Calculated properties

crystal  symmetry  system  functional  remark  result  observed
hexagonal LiBiBa6N2  No. 187  -  r2SCAN  -  excess enthalpy over a mechanical mixture of P63/mmc LiBa3N and P63/mmc BiBa3N 51.98 meV/atom  -
orthorhombic Cd5ZnP2As2  No. 65  -  PET-OMat-S (machine-learned potential)  -  V/N 25.1 A^3/atom  -
(110)-oriented cubic CdF2 surface  -  3.8 Å film  PBE0@PBE  -  CBM depth below vacuum 3.73 eV  CdF2 (fluorite, Fm-3m): electron affinity 4 eV (single crystal, photoemission yield)
cubic ordered GaSb0.75As0.25  No. 215  -  PBEsol  -  V/N 27.1 A^3/atom  -
orthorhombic ZnGeN2  -  -  PBE+D3  doubtful: it includes the strain energy of another functional's geometry  ΔH_f -0.38 eV atom⁻¹  -
trigonal AlInGaB3N3P3  No. 143  -  PBE  -  density ρ 4.182 g/cm3; mean NN distance 1.798 angstrom; unit-cell parameter a 5.630 angstrom; cell length c 5.481 angstrom; average distance from Al to its 3 nearest neighbors 1.888 angstrom; average distance from In to its 3 nearest neighbors 2.190 angstrom  -
monoclinic MoSeS  No. 12  ultrathin sheet, 1 layer  PBE+D3(BJ)  -  CBM depth below vacuum 3.86 eV  -
trigonal In3GaTe2Se2  No. 156  neutral Ga_i, 32-atom cell, from the pure elements  r2SCAN  doubtful: it includes the strain energy of another functional's geometry  defect formation energy 1.56 eV  -
tetragonal Cs3RbCl2Br2  No. 139  -  PBE+D3  doubtful  hole effective mass (harmonic mean over directions) 1.834 m₀  -
triclinic Sn6Ge5Si  No. 1  -  r2SCAN+rVV10  -  D(E) averaged from about 0.4 eV below to about 0.4 eV above E_F 0.067 states/eV per atom  -
orthorhombic FeCo2  No. 63  -  PBEsol  -  V/N 10.7 A^3/atom  -
(11-20)-oriented trigonal Cd3S2Se surface  No. 156  4.3 Å film  LDA  doubtful: it includes the strain energy of another functional's geometry  specific surface energy 0.40 J m⁻²  -
(100)-oriented orthorhombic TiPd2Ag surface  No. 59  4.6 Å film  EAM (force field)  -  specific surface energy 1.36 J m⁻²  -
tetragonal ordered W0.75Mo0.25O3  No. 75  Ta_W (site 1 of 3), 1 in 6  PBEsol  -  unit-cell parameter a 5.343 angstrom; cell length c 7.878 angstrom; mean dopant-site bond length (CN = 5) 1.935 angstrom; relative change in volume per atom 4.354 %  -
(010)-oriented monoclinic ordered Ta0.75Nb0.25C surface  No. 12  4.7 Å film  r2SCAN  -  work function 4.10 eV  -
(001)-oriented rock-salt BaS surface  No. 225  19.3 Å film  r2SCAN  -  CBM depth below vacuum 1.98 eV  BaS (cubic, Fm-3m): electron affinity 0.84 eV (800 K)
orthorhombic BaSrPt2Sb6  No. 38  -  PBEsol  doubtful: it includes the strain energy of another functional's geometry  ΔH_f -0.54 eV atom⁻¹  -
(11-20)-oriented hexagonal LaYAl6 surface  No. 187  6.4 Å film  r2SCAN  doubtful: it includes the strain energy of another functional's geometry  specific surface energy 1.26 J m⁻²  -
NbW3S3Se4Te  Cm  -  r2SCAN+rVV10  -  D(E) averaged from about 0.4 eV below to about 0.4 eV above E_F 0.314 states/eV per atom  -
(100)-oriented tetragonal Si3CGe2 surface  No. 119  7.3 Å film, hydrogen-capped  PET-MAD-S 1.6 (machine-learned potential)  -  excess energy per unit surface area vs. the bulk and free H2 molecules -0.096 J m⁻²  -
CrB-type NbB  -  -  PBE  -  D(E) averaged from about 0.2 eV below to about 0.2 eV above E_F 0.234 states/eV per atom; mean Fermi velocity ⟨v_F⟩ 6.009 10⁵ m/s  -
monoclinic Li4SbVO6  No. 5  -  PBE  -  max. atomic spin moment m_s 1.748 Bohr magnetons  -
GaN  Cmc21  O substituting for N, under +1.5% of biaxial strain in the (11-20) plane, 1 in 16  PBEsol  doubtful: it includes the strain energy of another functional's geometry  ΔE_sub -1.02 eV  -
rock-salt InN  No. 225  neutral V_N, 32-atom cell, N-rich  PET-OMat-S (machine-learned potential)  -  defect formation energy 1.09 eV  -